DFT results

The (10$\bar{1}$0) surface of trigonal Al$_2$Pd$_3$Hf (P$\bar{3}$m1) (3.8 Å thick) was studied in N12, where its work function equals 3.4 eV. Within DFT-HSE06, a film with its surfaces parallel to the (110) planes of AlRh$_2$Ta (~10 Å thick, outermost Al replaced by Ga) is found to have a work function of 4.6 eV. Within HSE12s, the (10$\bar{1}$0) surface of trigonal Cu$_4$PtCo (P$\bar{3}$m1) (9.0 Å thick) is found to have a work function of 4.5 eV. Within r²SCAN+SOC, the (001) surface of CrB-type strontium monogermanide (6.2 Å thick) is found to have a work function of 3.0 eV. The (110) surface of tetragonal GaPdZr$_2$ (P4/mmm) (10.7 Å thick) was studied in DFT-PBEsol, where its work function equals 3.9 eV. A neutral S vacancy (site 3 of 3) in a sheet of Sn4TeS7 (36-atom cell) was studied in AM05 (remark: doubtful), where its work function equals 5.0 eV. Within DFT-PBEsol, the (010) surface of monoclinic Sc$_6$Se$_5$ (C2/m) (11.3 Å thick) is found to have a work function of 3.5 eV. A sheet of NbTi2Mo2S10 (Cm) (1 layer) was studied in rVV10, where its work function equals 6.2 eV. A (111) film of Ir6Al2B (about 9 Å thick (on the ordered crystal's own axes), with Cd for the outermost Al) was studied in DFT-r2SCAN, where its work function equals 5.1 eV. A film with its surfaces parallel to the (001) planes of Ru$_6$Ti$_5$As (approximately 13 Å thick, indexed in the ordered unit cell, with Mn on the outermost Ti sites) was studied in DFT-r2SCAN, where its work function equals 4.4 eV. The (101) surface of tetragonal Ni$_2$Mn$_3$ (P4/mmm) (10.8 Å thick) was studied in r²SCAN+rVV10, where its work function equals 3.8 eV. Within MS-PBEl, the (010) surface of orthorhombic Mo$_6$W$_3$V$_2$Nb (Cmmm) (9.4 Å thick) is found to have a work function of 4.1 eV.